First-principles data

compound	symmetry	case	method	remark	surface formation energy [J m⁻²]
Cu5Pt2	C2/c, No. 15	(001) slab, 17.0 Å thin film	r2SCAN	-	2.08
KCrSeTe	R3m	(11-20) surface, 5.9 Å film	r2SCAN+rVV10	doubtful: it includes the strain energy of another functional's geometry	0.62
VScB4	P6/mmm, No. 191	(11-20) slab, 9.1 Å thin film	HSE06	doubtful: it includes the strain energy of another functional's geometry	3.42
tolovkite (IrSbS)	-	(001) slab, 15.1 Å thin film	PBEsol	-	1.35
BaSi2	P4332, No. 212	(001) slab, 15.0 Å thin film	PET-OMat-S (machine-learned potential)	-	0.51
ZrPbF6	Cmme, No. 67	(110) slab, 15.6 Å thin film	vdW-DF-C09	doubtful: it includes the strain energy of another functional's geometry	0.55
Zn2Ni3Ti	P-3m1, No. 164	(10-10) slab, 3.5 Å thin film	HISS	doubtful: it includes the strain energy of another functional's geometry	1.95
Cd2MgSSe2	Imm2, No. 44	(010) slab, 12.6 Å thin film	vdW-DF	doubtful: it includes the strain energy of another functional's geometry	0.40
Al3IrMg2	P63/mmc, No. 194	(10-10) slab, 13.6 Å thin film	MACE-MPA-0 (machine-learned potential)	-	0.97
RuTaSi	Pnma, No. 62	(010) slab, 7.7 Å thin film	HSE06	doubtful: it includes the strain energy of another functional's geometry	3.19
Fe4Mo	I4/mmm, No. 139	(001) slab, 14.5 Å thin film	EAM (force field)	-	1.61
Pt6Ni5P	Immm	(010) surface, 10.4 Å film	r2SCAN+rVV10	doubtful: it includes the strain energy of another functional's geometry	2.56
CePdIn4	Cmcm	(110) surface, 4.4 Å film	PET-OMat-S (machine-learned potential)	-	0.54
Sr2Ba5	R-3m, No. 166	(11-20) slab, 10.2 Å thin film	BEEF-vdW	doubtful: it includes the strain energy of another functional's geometry	0.35
NbV2Mo	P4/mmm	(110) surface, 4.3 Å film	HSE06	doubtful: it includes the strain energy of another functional's geometry	2.68
Ga3NbTi4	I4/mcm, No. 140	(100) slab, 10.1 Å thin film	r2SCAN+D3(BJ)-ATM	doubtful: it includes the strain energy of another functional's geometry	2.37
IrV3	Fm-3m, No. 225	(110) slab, 8.4 Å thin film	MACE-MPA-0 (machine-learned potential)	-	2.55
CsCuS	Cmcm	(100) surface, 10.5 Å film	PET-OMat-S (machine-learned potential)	-	0.23
beta-PtO2	-	(110) slab, 9.5 Å thin film	r2SCAN	-	1.49
Cu3Ba2O5	Immm, No. 71	(010) slab, 7.9 Å thin film	LDA	doubtful: it includes the strain energy of another functional's geometry	1.16
Ca3N2	P-3m1, No. 164	(10-11) slab, 17.8 Å thin film	HSE06	-	0.73
GaGe2Sb	I-42d, No. 122	(110) slab, 10.4 Å thin film	PBEsol	-	0.76
CsKNaP	P-3m1	(10-10) surface, 9.0 Å film	LDA	-	0.41
FeHfP	Pnma, No. 62	(100) slab, 12.4 Å thin film	PBEsol	-	2.72